{"formula": "AuAlGa", "sg": "F-43m", "case": "1 + 1 superlattice", "xc": "DFT-PBEsol", "300 K electron mean free path [nm]": 14.20}
{"formula": "B1 TiC", "case": "P = 3 GPa", "xc": "DFT-r2SCAN", "300 K electron mean free path [nm]": 24.40}